First-principles data

## MgSe2Zn in P-4m2, As_Se, atomically ordered alloy
HSE results
distance from the As atom to its nearest neighbour, Se (charge +4): 2.38 Å
displacement of the As atom from the lattice site (charge +4): 1.87 Å
distance from the As atom to its nearest neighbour, Se (charge +3): 2.44 Å
displacement of the As atom from the lattice site (charge +3): 1.60 Å
distance from the As atom to its nearest neighbour, Zn (charge +1): 2.46 Å
displacement of the As atom from the lattice site (charge +1): 0.63 Å